transition-state theory on rev-vdW-DF2//r²SCAN+rVV10 run on methylated amorphous SiO2 (a model of SiOCH), with 2.8 Si-CH3 and 1.4 OH per nm², tricarbonyl(trimethylenemethane)ruthenium adsorbed on a full inhibitor layer of methanesulfonic acid (bound by MeSO3H + OH* → CH3SO3* + H2O; 0.7 per nm²), 1.45 nm² cell, gas at 10 Pa (remark: not checked against measurements; one patch of a glass that a learned potential made; the slab may have a lower form; with estimated vibrations) finished: log10 θ_mol,eq (fractional, non-reactive) at 250 °C = -10.5
transition-state theory on ωB97M-V//r²SCAN+rVV10 run on NH2/NH-terminated amorphous Si3N4 (4.3 NH2/nm², 4.3 NH/nm²), tricarbonyl(trimethylenemethane)ruthenium adsorbed on a full inhibitor layer of 1,2,4-triazole (bound by triazole + NH2* → C2H2N3* + NH3; 3.4 per nm²), less one molecule per cell,, cell footprint 1.16 nm², gas pressure set to 10 Pa (remark: not checked against measurements; one patch of a glass that a learned potential made; the slab has a lower form; with estimated vibrations) finished: log10 θ_mol,eq (fractional, non-reactive) at 250 °C = -6.2
transition-state theory on optB88-vdW//r²SCAN+rVV10 run on pristine Ru(0001), H2 adsorbed on a full inhibitor layer of butanal (bound by butanal → C4H7O* + ½ H2; 3.8 per nm²), cell footprint 1.57 nm², gas pressure set to 10 Pa (remark: r2SCAN+rVV10 missed its lab check on layers' densities and losses; includes a rearrangement of the surface; the adsorbed molecule has a nearly broken bond) finished: log10 θ_mol,eq (fractional, non-reactive) at 250 °C = -9.8
transition-state theory on optB88-vdW//r²SCAN+rVV10 run on bare W(110), dimethylbis(methylcyclopentadienyl)hafnium adsorbed, 1.13 nm² cell, gas at 10 Pa (remark: not checked against measurements; crowded by its periodic images; the adsorbed molecule has a nearly broken bond) finished: log10 θ_mol,eq (fractional, non-reactive) at 250 °C = 0.0